First-principles data

Within HSE06 ΔSCF on r2SCAN+rVV10 geometries, a surface O atom (bonded to Ti, and to Mo of the adsorbate; 0.3 Å above the adsorbate-free surface's top heavy atom) beside the adsorbed product of the step O-H* + MoO2Cl2 → O-MoO2Cl* + HCl on hydroxylated anatase TiO2(001), with 4.7 terminal OH per nm² (coverage 0.78 per nm²) (remark: its lab check passed, but had no case like this; the real surface's full reconstruction is left out; the product may have lower forms) is found to have a core-level O 1s binding energy (from the vacuum level of the adsorbate-free surface, calibrated to one measured line) of 536.24 eV and a core-level O 1s binding-energy shift (relative to the substrate's own line) of 0.48 eV. the gas-phase dissociation TeH(NEtMe)⁻ (in loosely held pieces) → TeH + NEtMe⁻ was studied in ωB97M-V//ωB97X-D3(BJ) (remark: not checked against measurements), where its dissociation energy at 0 K equals 1.73 eV. the gas-phase dissociative ionization e⁻ + Zn(SMe) → Zn⁺ + SMe + 2 e⁻ was studied in CCSD(T)//ωB97X-D3(BJ) (remark: not checked against measurements), where its thermochemical threshold energy at 0 K equals 10.34 eV. An antimony substitutional on lanthanum (SbLa) in rhombohedral AlLaO3 was studied in DFT-HSE06 (remark: r2SCAN misplaces the host's 4f levels; the host's gap may be too narrow), where its transition level above valence band (+2/0) equals 1.46 eV and its transition level below conduction band (+2/0) equals 3.96 eV. Within PBEsol ΔSCF on r2SCAN+rVV10 geometries, a surface Al atom (bonded to 6 Ni and 2 Al, and to F of the adsorbate; 0.1 Å above the adsorbate-free surface's top heavy atom) beside reacted CF2 (split into CF (on Al and Ni) and F (on Al)) on bare NiAl(110) surface (coverage 1.08 per nm²) (remark: its lab check passed, but had no case like this; other products may be lower) is found to have a core-level Al 2p3/2 binding-energy shift (relative to the substrate's own line) of 0.47 eV. Al on Si's site next to a vacancy of N in beta-Si3N4 (P63/m) (charge +2, on the N site with 3 Si at 1.73 Å) was studied in DFT-r2SCAN, where its Bader charge of N (one atom 3.7 Å from the defect's centre) equals -2.32 e, its Bader charge of N (mean over 2 atoms 3.8 Å from the defect's centre) equals -2.30 e and its Bader charge of N (one atom 4.0 Å from the defect's centre) equals -2.29 e. Within DLPNO-CCSD(T)/CBS//B3LYP-D4 plus ωB97M-V/SMD solvation, the aqueous cleavage of the Si-F bond of Si(OSiH3)3-F (a cluster model of fluorinated SiO2) by OH⁻ (3 further explicit waters, etchant at 1 mol/L, associative path) (remark: this method missed its lab check; no saddle was found, so a constrained structure stands in for it) is found to have a Gibbs energy of the first transition state relative to the separated reactants (Si-O forms, 25 °C) of 49.5 kJ/mol. Mo(NH2)(HF)F2 adsorbed on the Mo/N-terminated (001) surface of β-Mo2N was studied in r2SCAN+rVV10//rev-vdW-DF2 (remark: the same calculation in rev-vdW-DF2 missed its lab check; some starts fell apart, so it may be short-lived), where its formation energy (against Mo(s), HF(g), NH3(g) and H2(g)) equals -4.05 eV. Within r2SCAN+rVV10, GaN with dual cation substitution by Zn (25%) and Nb (12.5%) in the layered-hexagonal (h-BN-type) phase, layers held planar (stress-free, one quasi-random Ga30Zn12Nb6N48 cell) is found to have a volume per cation site of 22.93 Å³ and a c/a ratio of 1.402. Within rev-vdW-DF2//r2SCAN+rVV10, the reaction SiH2CH3* → SiH(CH3)* + H* (decomposition of an adsorbed fragment; the group's H moves to a surface Ge atom that is three or more bonds from its site, and its Si atom bonds to a surface Ge atom that is two bonds from its site) at the two atoms of one dimer (Ge-SiH2CH3 and Ge-H) on otherwise adsorbate-free Si(001)-(2×1) capped by one monolayer of Ge (2.36 nm² cell) (remark: not checked against measurements; a state with two lone dangling bonds may have a lower, spin-polarized form) is found to have a reaction energy of 0.44 eV. A complex of iron in an interstitial position and hydrogen in an interstitial position (Fe_i–H_i) in diamond cubic Si (Fd-3m) (charge +2, Cs symmetry, atom: the defect's H, with 2 Si as neighbours) was studied in DFT-r2SCAN (remark: further local modes may be missing), where its on-site force constant (stiffest axis, with all other atoms held) equals 14.9 eV/Å², its on-site force constant (middle axis, with all other atoms held) equals 0.78 eV/Å², its on-site force constant (softest axis, with all other atoms held) equals 0.43 eV/Å² and its harmonic zero-point energy with H less that with D equals 50 meV. A complex of a carbon substitutional on oxygen and hydrogen in an interstitial position (C_O–H_i) in ordered Hf0.5Zr0.5O2 (Pc) (polar orthorhombic phase, Hf and Zr in alternate (001) planes, charge 0, spin 1/2, on the O site with 2 Hf and 1 Zr at a mean 2.11 Å, about C1 symmetry, nucleus: Hf with 6 O at 2.05 to 2.23 Å, 1 C at 2.29 Å and 1 H at 2.48 Å, 2.29 Å from the atom with the most spin) was studied in PBEsol on HSE06 geometries (remark: this charge is never the stable one), where its net spin on the atom (in its Voronoi cell) equals 0.060 electrons.